First-principles data

ZrTe in P-6m2, +0.75% uniaxial strain along [11-20]
functional: CHGNet 0.3.0 (machine-learned potential)
remark: doubtful: it relaxed to a cell whose proportions differ from the given one's by over 8%
total energy per atom referenced to zero strain: 0.286 meV/atom
uniaxial stress (tension positive): 0.449 GPa

monoclinic ZrTiTe4 in P2/m, applied [010]–[100] shear of +3.6%
functional: r2SCAN+D3(BJ)
total energy per atom referenced to zero strain: 1.814 meV/atom
shear stress σ_s: 0.571 GPa

tetragonal FrLiHgS2 in I-4m2, applied [110]–[001] shear of +1.5%
functional: PET-MAD-S 1.6+D3(BJ) (machine-learned potential)
total energy per atom referenced to zero strain: 0.275 meV/atom
shear stress σ_s: 0.242 GPa

Ag2ZnSiS4 in Pc, -1.5% biaxial strain in the (010) plane
functional: DFT (LDA)
total energy per atom referenced to zero strain: 3.114 meV/atom
average in-plane normal stress (+ tensile, − compressive): -1.691 GPa

tetragonal Pb4SeTe3 in P4/mmm, (110) plane strained biaxially by +3%, remaining dimensions unchanged
functional: DFT (r2SCAN)
total energy per atom referenced to zero strain: 20.63 meV/atom
average in-plane normal stress (+ tensile, − compressive): 2.996 GPa

tetragonal magnesium boron nitride in P4/mmm, -1.2% strain applied along the [110] axis
functional: PET-OMat-S (machine-learned potential)
total energy per atom referenced to zero strain: 0.641 meV/atom
uniaxial stress (tension positive): -1.561 GPa

monoclinic Cu2Ga2STe3 in C2, +2% biaxial strain parallel to (001)
functional: N12
total energy per atom referenced to zero strain: 5.187 meV/atom
average in-plane normal stress (+ tensile, − compressive): 1.799 GPa

ScAlN2 in P3m1, -2.4% biaxial strain in the (0001) plane, other dimensions held
functional: DFT-PBEsol
total energy per atom referenced to zero strain: 18.41 meV/atom
average in-plane normal stress (+ tensile, − compressive): -10.27 GPa